Calculations on an ordered Sn0.25Si0.75C(11-20) slab (R3m) (8.1 Å film) with HSEsol (remark: doubtful: the step to a band edge, which was taken from another method's bands, may not hold here) yield a VBM depth below vacuum of 5.49 eV.

Calculations on an ordered ZnS0.5Se0.5(010) slab (Cm) (5.8 Å film) with DFT (PBEsol) yield a VBM depth below vacuum of 6.01 eV.